First-principles data

According to HSE06, monoclinic BaSrAg$_4$Sn$_2$S$_4$Se$_4$ (P2) has an atomic volume of 26.5 Å³ per atom.